First-principles data

Task: estimate the LDA result for a neutral O interstitial in hexagonal ReB2 (P63/mmc) (24-atom cell, Re-rich) (remark: doubtful: it includes the strain energy of another functional's geometry).
Answer: defect formation enthalpy ΔHf 2.5 eV

Task: estimate the PBE result for Ti2HfN3 (P2/m, no. 10).
Answer: D(E) averaged from about 0.4 eV below to about 0.4 eV above EF 0.398 states/eV per atom